First-principles data

Calculations on a 2D form of ScSbTe<sub>3</sub> (2L, parallel, top-layer Te over bottom-layer Sb) with r2SCAN+rVV10 (remark: doubtful) yield an ionisation energy of 3.6 eV.